First-principles data

According to r2SCAN, of the electrons alone, at long wavelengths, zircon VTbO4 has a refractive index (RI) of 1.996 and a double refraction of 0.193.